formula	space group	case	functional	remark	maximum host-atom displacement Δr<sub>max</sub> [Å]
In3GaAs3Sb	P1	neutral Ga interstitial, 32-atom cell	DFT-r2SCAN	doubtful: the result may have an error that comes from the set-up or the analysis	2.663
Fe3Co4Pt	I4/mmm	neutral Co vacancy, 32-atom cell	DFT-PBEsol	-	0.156
Y5Ni2As	Fmmm	neutral As interstitial, 32-atom cell	DFT-r2SCAN	-	3.860
cubic Zn<sub>2</sub>AuZr	F-43m, No. 216	neutral H<sub>i</sub> center, 32-atom supercell	DFT-r2SCAN	-	0.346
ceria (cerium(IV) oxide)	Fm-3m, No. 225	neutral Zn<sub>i</sub> center, 24-atom supercell	DFT-PBEsol	-	0.091
tetragonal Si<sub>11</sub>C	P-4m2, No. 115	neutral Cu<sub>i</sub> center, 48-atom supercell	DFT-r2SCAN	-	0.096
Mg5VO6	C2/m	neutral F interstitial, 36-atom cell	DFT-r2SCAN	-	0.562
Ti4C2AsSe	P-6m2	neutral Ti interstitial, 32-atom cell	DFT-r2SCAN	-	1.821